wurtzite-type GaN with yttrium substituted on 8.33% of the cation sites, (0001)-oriented film at +3% biaxial strain, single Ga44Y4N48 special quasirandom structure / r2SCAN+rVV10 / effective coordination of Ga atoms 4.0 / mean interatomic distance from Ga to its bonded neighbors 1.980 angstrom / effective coordination of Y atoms 4.1 / mean interatomic distance from Y to its bonded neighbors 2.240 angstrom / effective coordination of N atoms 3.9 / mean interatomic distance from N to its bonded neighbors 1.989 angstrom